Calculated properties

substitutional C on the Si site with added H near the SiO2/4H-SiC{0001} interface (d = 5.8 Å into 4H-SiC, interface 1: SiO2/Si-face 4H-SiC(0001)) was studied in TASK (remark: one site in one model; the passivant doesn't stay bonded at the defect; the same calculation in HSE06 missed its lab check), where its thermodynamic transition level ε(+1/0) relative to the 4H-SiC valence band maximum equals 1.28 eV and its thermodynamic transition level ε(0/-1) relative to the 4H-SiC valence band maximum equals 2.53 eV. Within HISS, a C dangling bond (backed by three Si) with added F near the interface of Al2O3 on 4H-SiC(0001) (1.0 Å into the 4H-SiC from interface 2, the C face, (000-1), of 4H-SiC against Al2O3) (remark: one site in one model; a lower structure may be missing; the passivant doesn't stay bonded at the defect; the defect moves or rebonds away from this site; the same calculation in HSE06 missed its lab check) is found to have a thermodynamic transition level ε(0/-1) relative to the 4H-SiC valence band maximum of 1.10 eV and a thermodynamic transition level ε(-1/-2) relative to the 4H-SiC valence band maximum of 1.61 eV.